Within DFT-PBEsol, Pt₂NiPdGe₂ (P4̄m2, tetragonal) is found to have a volume per atom of 14.3 A^3/atom.
Within PET-OMat-S (machine-learned potential), NiCo2Sn2 (Pmma) is found to have a lowest optical-branch frequency at the BZ center (negative for an imaginary mode) of 85.85 1/cm.
Within rVV10, C₂H₁₀N₂O₅ (P2₁2₁2, orthorhombic) (remark: without LO-TO splitting) is found to have a highest Γ-point phonon frequency of 3220 1/cm.
ordered RbTe₀.₇₅Se₀.₂₅ (Pm, monoclinic) (-1.5% biaxial strain in the (001) plane) was studied in DFT-r2SCAN, where its volume per atom equals 38.1 A^3/atom.